Calculated properties

Cesium at the sodium position in tetragonal KNa2VO4 (I-42m) (1 in 8) was studied in SOGGA (remark: doubtful: it includes the strain energy of another functional's geometry), where its substitution energy equals 0.57 eV. Within DFT (PBEsol), P substituting for S (next to 1 Bi and 2 Sc) in ScBi2S4Cl (C2/m) (1 in 12) is found to have a computed widest gap near the Fermi level of 1.226 eV and a computed gap between filled and empty levels of 0.000 eV. Within DFT (PBEsol), Sc5Si2Te2 (Cmce) is found to have an elastic Debye temperature of 392.7 K. Mercury at the aluminum position (4-fold site) in orthorhombic BaPt2Al2 (Cmme) (1 in 12) was studied in DFT (r2SCAN), where its density of states within about 0.4 eV of the Fermi level equals 0.497 states/eV per atom.